First-principles data

GGA-PBE predicts that GaAlN2 (P3m1) (remark: doubtful: it includes the strain energy of another functional's geometry) has an energy of mixing from AlN and GaN in the P63mc structure of 9.955 meV/atom.